First-principles data

optB88-vdW//rev-vdW-DF2 run on elementary step RuH(PF3)3* + * → RuH(PF3)2* + PF3* on Al-terminated RuAl(100) (remark: the same calculation in rev-vdW-DF2 missed its lab check; only an estimate, as no saddle converged) finished: intrinsic activation energy of the surface step, from the adsorbed reactant = 0.61 eV
r²SCAN+rVV10 run on a rearranged form of fluorinated wurtzite ZnO(10-10), with F, after adsorbing 4.5 HF per nm², 1.34 nm² cell (remark: a rebuilt layer, which a real surface needn't reach) finished: mean QTAIM (Bader) atomic charge of added F bonded to 2 Zn = -0.76 e, d_F-Zn (avg.), added F bound to 2 Zn = 1.954 Å
RPBE//r²SCAN+rVV10 run on Ru(0001), with a quarter layer of O in hcp hollows (2×2), after adsorbing 4.0 Cl per nm², reaction Cl(g) → Cl(surface), 1.01 nm² cell (remark: r2SCAN+rVV10 missed its lab check; a rebuilt layer, which a real surface needn't reach) finished: average reaction energy from zero to this coverage = -2.85 eV
binary-encounter-Bethe (BEB) theory on Hartree-Fock orbitals with an ωB97M-V threshold run on gaseous BMeF, name: fluoro(methyl)boron (remark: not checked against measurements) finished: electron-impact TICS at 10 eV = 0.184 Å², electron-impact TICS at 12 eV = 0.384 Å², electron-impact TICS at 15 eV = 0.642 Å², electron-impact TICS at 20 eV = 1.64 Å², electron-impact TICS at 30 eV = 3.43 Å², electron-impact TICS at 50 eV = 5.07 Å²
RPBE run on single Cu adatom at a B-type step on Cu(111) with Si in every other edge site (remark: the same calculation in r2SCAN+rVV10 missed its lab check on barriers; the added element's arrangement is assumed) finished: E_d on the upper terrace (hop mechanism) = 0.108 eV, hopping activation energy along the base of the step = 0.461 eV, step-descent barrier by hopping, from the upper step edge = 0.223 eV, additional step-edge barrier for hopping down, taken as descent saddle energy minus terrace saddle energy = 0.142 eV, step-edge exchange barrier for downward transport, referenced to the adatom at the upper edge = 0.246 eV, Ehrlich–Schwoebel barrier for exchange (step-descent saddle energy minus terrace saddle energy) = 0.164 eV
HSE06+rVV10 on r²SCAN+rVV10 geometries run on single Ti adatom on free-standing pristine monolayer 1H-MoS2 under 6% biaxial tensile strain (remark: not checked against measurements; may not be converged; the highest hop lies on one face, not in the crossing) finished: through-sheet diffusion barrier from the deepest site = 1.92 eV
HSE06 on r²SCAN geometries run on 1.0×10²¹ cm⁻³ B-doped SiC (polytype 4H, P63mc, C-site dopant fraction 2.08%), periodic array of neutral dopants, site beside 4 Si (quasi-cubic), at the undoped r2SCAN lattice, site symmetry 3m, no spin-orbit coupling (remark: not checked against measurements; another form is close in energy, and other methods may prefer it; its carriers are neither clearly free nor bound; the valence band edge is ill-defined) finished: shift of the lowest minority-spin VBM-derived level upon doping = -0.299 eV, lowest E_v sublevel spectral weight (minority spin) = 31 %, change in energy with doping of the next-to-lowest level split from the top of the valence band, for minority spin = 0.400 eV, minority-spin spectral weight carried by the second-lowest level arising from the splitting of the valence band maximum (VBM) = 66 %
HSE06 on r²SCAN geometries run on gallium monoarsenide in F-43m, Zn_Ga at the Ga core of the 30° Shockley partial dislocation, Burgers vector 1/6⟨112⟩, line along ⟨110⟩, glide plane (111), core structure: glide set, with its core atoms paired along the line, one defect per 16.0 Å of line (remark: the same calculation in r2SCAN missed its lab check in Si; includes the potential of a charged line, which depends on the cell) finished: defect–dislocation interaction energy at E_F = E_g/2 above the VBM, attraction counted as positive, charge +1 at the core and -1 in bulk = 0.30 eV, defect–dislocation interaction energy at defect charge q = -1, with attraction counted as positive = 0.02 eV
HSE06 on r²SCAN+rVV10 geometries run on freestanding anatase-phase (I41/amd) TiO2 nanosheet with (112) faces and 6 cation layers, with 1 HCl taken up on each face per 29 Å² cell (remark: not checked against measurements; these methods wrongly put other TiO2 phases below rutile) finished: formation energy from bulk rutile (P42/mnm) and free HCl molecules at 0 K = 5.6 meV per cation, bulk energy difference ΔE (parent crystal minus P42/mnm rutile) = -91.7 meV per cation
scalar-relativistic r²SCAN run on yttrium–palladium neutral-atom pair in isolation, lowest electronic state found, spin-unrestricted finished: net unpaired electron count at an internuclear distance of 1.4 Å = 1, net unpaired electron count at an internuclear distance of 1.5 Å = 1, net unpaired electron count at an internuclear distance of 1.6 Å = 1, net unpaired electron count at an internuclear distance of 1.8 Å = 1, net unpaired electron count at an internuclear distance of 2 Å = 1, net unpaired electron count at an internuclear distance of 2.2 Å = 1
ωB97M-V/SMD//B3LYP-D4 run on aqueous-phase Si–N bond cleavage by H2O, aided by H3PO4, in the SiO_xN_y model cluster Si(OSiH3)2(NH2)-NHSiH3, 3 further explicit waters, etchant at 1 mol/L, associative path (remark: this method missed its lab check) finished: ΔG(separated reactants → adduct IM3) at 25 °C = -19.2 kJ/mol, G_rel of the 4th TS (2 hydrogen transfers, 25 °C, zero at separated reactants) = -11.3 kJ/mol, Gibbs free energy of the fourth intermediate (adduct) relative to the separated reactants at 25 °C = -24.5 kJ/mol, Gibbs free energy of the fifth transition state (Si–O bond cleavage) relative to the separated reactants at 25 °C = 4.1 kJ/mol, G_rel of the 5th intermediate (adduct, T = 25 °C, referenced to separated reactants) = -18.7 kJ/mol, G_rel of the 6th TS (Si–N bond scission, T = 25 °C, zero at separated reactants) = 3.8 kJ/mol
transition-state theory on PBE0-D3(BJ) run on gas-phase reaction HfCl4 + NH3 → HfCl3(NH2) + HCl (remark: not checked against measurements; the saddle lies below the separated products; the barrier from the reactants' complex may be much higher) finished: log10 of the pseudo-first-order rate constant in s⁻¹ at 100 Pa of co-reactant and 200 °C = -4.0, log10 of the pseudo-first-order rate constant in s⁻¹ at 100 Pa of co-reactant and 300 °C = -2.7, log10 of the pseudo-first-order rate constant in s⁻¹ at 100 Pa of co-reactant and 400 °C = -1.8
LAK with a full core hole on r²SCAN geometries run on In-Ga-Zn oxide (amorphous, 1:3:2 metal atomic ratio), O atom (neighbours Ga at 1.79 Å (which has 4 O), Zn at 1.93 Å (5 O), Zn at 1.94 Å (4 O)), defect-free, quenched sample 2, 1 eV broadening, energy scale calibrated to ZnO's measured peak (remark: not checked against measurements; a learned potential made the glass) finished: maximum cross-section σ_max of the 1st of 4 O K-edge absorption peaks = 0.93 Mb, σ_peak (O K-edge, 2nd of 4 peaks) = 0.95 Mb, absolute height of the 3rd of 4 oxygen K-edge absorption peaks = 0.93 Mb, σ_abs at the 4th of 4 O K-edge maxima = 0.51 Mb
scalar-relativistic r²SCAN run on hydrogen–osmium neutral-atom pair in isolation, lowest electronic state found finished: energy gap between the two lowest electronic configurations found at 0.07 Å = 0.04 eV, energy gap between the two lowest electronic configurations found at 0.1 Å = 0.03 eV, energy gap between the two lowest electronic configurations found at 0.15 Å = 0.02 eV, energy gap between the two lowest electronic configurations found at 0.2 Å = 0.05 eV, energy gap between the two lowest electronic configurations found at 0.25 Å = 0.08 eV, energy gap between the two lowest electronic configurations found at 0.3 Å = 0.13 eV
DFT-HSE06 run on nitrogen substituting for oxygen in amorphous InGaZnO4 with a low density of 4.75 g/cm³, at an O site originally bonded to Ga at 1.82 Å, In at 2.07 Å, In at 2.17 Å (remark: a learned potential made the glass; not checked against measurements, and a related check on crystals missed; a single hole may be bound too weakly; one site in one model) finished: effective U of the defect = 1.24 eV
r²SCAN on r²SCAN+rVV10 geometries run on α-cristobalite SiO2(101) with 4.9 single silanols per nm², surface O atom (bonded to H and Si, and to V of the adsorbate; donating an H bond to O; 0.3 Å below the adsorbate-free surface's top heavy atom) beside intact adsorbed VOCl3, coverage 0.61 per nm² finished: ground-state q_Bader(O) = -1.48 e, final-state Bader charge of O, including the core-hole charge = -0.93 e
CCSD(T)//ωB97X-D3(BJ) run on gas-phase electron-impact dissociative ionization SbOCl2 + e⁻ → Cl⁺ + SbOCl + 2e⁻ (remark: not checked against measurements) finished: thermochemical threshold at 0 K = 14.45 eV
ωB97M-V//ωB97X-D3(BJ) run on the gas-phase dissociative electron attachment e⁻ + CF3SO3H → CF2SO2OH + F⁻, parent molecule: trifluoromethanesulfonic acid (remark: not checked against measurements) finished: thermochemical threshold at 0 K = 1.92 eV
r²SCAN-D4//ωB97X-D3(BJ) run on gas-phase dissociative electron attachment e⁻ + Hf(EtCp)(NMe2)3 → Hf(NMe2)3⁻ + EtCp (remark: not checked against measurements) finished: thermochemical threshold at 0 K = 3.97 eV
detailed balance with unit sticking on RPBE//rev-vdW-DF2 run on Al(CH3)ClF adsorbate on Al3Ti(110), Al-terminated (remark: the same calculation in rev-vdW-DF2 missed its lab check on binding energies) finished: log10(k_des/s⁻¹) at 200 °C = 6.8, log10(k_des/s⁻¹) at 300 °C = 8.6, log10(k_des/s⁻¹) at 400 °C = 9.8
r²SCAN+rVV10 on rescaled r²SCAN geometries run on Al3Ni2 in P-3m1, neutral Al monovacancy, the lowest of the inequivalent Al sites, removed Al referred to the pure element (remark: not checked against measurements) finished: defect formation enthalpy ΔH_f = 3.28 eV
transition-state theory on r²SCAN+rVV10 run on amorphous Al2O3 film surface with an areal OH density of 7.2/nm², reaction O-H* + MoO2Cl2 → O-MoO2Cl* + HCl at a full inhibitor layer of methanesulfonic acid (bound by MeSO3H + OH* → CH3SO3* + H2O; 3.6 per nm²), 1.11 nm² cell, gas at 10 Pa (remark: not checked against measurements; one patch of a glass that a learned potential made; the slab has a lower form; with estimated vibrations) finished: log10 of the net rate per site in s⁻¹ at 250 °C, ignoring competing reactions = -11.0, log10 of the net rate per site in s⁻¹ at 400 °C, ignoring competing reactions = -8.6, log10 of the net rate per site in s⁻¹ at 550 °C, ignoring competing reactions = -7.1
r²SCAN+rVV10 run on Cl-passivated Si(001)-(2×1), reaction H2(g) + Cl* → H* + HCl(g) (exchange with a surface group; the two bonds swap partners) at a surface Si atom, 2.36 nm² cell (remark: not checked against measurements) finished: adsorption energy before reaction (negative if bound) = -0.03 eV, reaction energy ΔE, separated reactants → separated products = 0.78 eV, ΔE_rxn from the separated reactants to the adsorbed products, prior to desorption = 0.64 eV, desorption energy E_des (gaseous product) = 0.14 eV
CCSD(T)//ωB97X-D3(BJ) run on gaseous SeCl(SMe), name: chloro(methanethiolato)selenium (remark: not checked against measurements) finished: IP_vert = 9.06 eV, adiabatic ionisation energy = 8.64 eV, EA (vertical) = 0.35 eV, adiabatic electron affinity (AEA) = 1.63 eV
HSE06 on r²SCAN geometries run on In-Ga-Zn oxide (amorphous, 2:1:3 metal atomic ratio), Zn atom (bonded to 4 O; 3.72 Å from the defect) at an O vacancy holding one H (charge +1; as H on metal; the missing O was bonded to 2 In and 2 Zn; nearest metals In at 1.9 Å, Zn at 1.9 Å, In at 2.4 Å, Zn at 2.4 Å and Zn at 3.7 Å) (remark: such values missed their lab check; a learned potential made the glass) finished: C_Q (e²qQ/h) of ⁶⁷Zn = 20.2 MHz
scalar-relativistic PBE0 run on tin–iridium neutral-atom pair in isolation, lowest electronic state found, relative to the separate atoms (remark: not checked against measurements) finished: interaction energy at a separation of 0.4 Å = 8394.4 eV, interaction energy at a separation of 0.45 Å = 5828.2 eV, interaction energy at a separation of 0.5 Å = 4180.3 eV, interaction energy at a separation of 0.6 Å = 2305.7 eV, interaction energy at a separation of 0.7 Å = 1323.1 eV, interaction energy at a separation of 0.8 Å = 779.4 eV
LAK + Landauer transport run on (21-34) twin boundary in hexagonal close-packed zirconium (remark: the same calculation in r2SCAN missed its lab check; may depend on the cell's size) finished: specific resistance = 2.51 fΩ m², mean electron reflectivity = 56.0 %, areal Landauer conductance = 0.2232 ×10¹⁵ S/m²
RPBE//r²SCAN+rVV10 run on β-ZrF4 (100) surface, reaction Zr* + 4 F* + 2 HCOOH(g) → Zr vacancy + ZrF2(HCOO)2(g) + 2 HF(g) at a top Zr atom (originally bonded to 6 F), 1.54 nm² cell (remark: r2SCAN+rVV10 missed its lab check on which materials etch) finished: energy change of the overall reaction per etched atom = 1.53 eV
r²SCAN + Boltzmann transport with a constant relaxation time run on diplatinum silicide in I4/mmm, r2SCAN structure (remark: this method missed its lab check on Hall coefficients for a constant mean free path; the mean Hall coefficient's sign depends on the scattering that is assumed; so anisotropic that a polycrystal's value can lie far from the mean) finished: ordinary R_H (B ∥ a, B → 0, 295 K) = -0.699 ×10⁻¹⁰ m³/C, ordinary part of the weak-field Hall coefficient at 295 K for H//c (R_H < 0 if electron-like) = 0.594 ×10⁻¹⁰ m³/C, 295 K ordinary Hall coeff. (low field, avg. over directions, − for electrons, + for holes) = -0.268 ×10⁻¹⁰ m³/C
harmonic transition-state theory on optB88-vdW//rev-vdW-DF2 run on WOCl4* + H* -> WOCl3* + HCl* step on the Si-terminated tetragonal WSi2(112) slab (remark: the same calculation in rev-vdW-DF2 missed its lab check on barriers; the surface itself rearranges; the saddle is only one stage's, and another may be higher; a lower path, on which other bonds change too, may exist; the barrier may be far too high, as the path may not begin at the reactant's lowest pose; DFT didn't follow the whole path) finished: log10 k_b (s⁻¹ per site, unit coverages) at 300 °C = 1.5
rev-vdW-DF2//r²SCAN+rVV10 run on bare Mo(110) surface, reaction SiCl4 → SiCl3* + Cl* (dissociative adsorption), 1.12 nm² cell (remark: r2SCAN+rVV10 missed its lab check on barriers; other bonds change too) finished: reverse activation energy = 4.99 eV
HSE06 on r²SCAN geometries run on amorphous Ga2O3, O atom (bonded to 3 Ga; 3.43 Å from the defect) at interstitial H (charge -1; as a hydroxyl; nearest metals Ga at 2.4 Å, Ga at 2.4 Å, Ga at 2.8 Å, Ga at 3.2 Å and Ga at 3.4 Å) (remark: such values missed their lab check; a learned potential made the glass; metals trap two of the electrons, and in HSE06 such forms are almost never as stable as charge +1; includes a lasting rearrangement of the glass) finished: oxygen-17 quadrupolar coupling C_Q = 5.82 MHz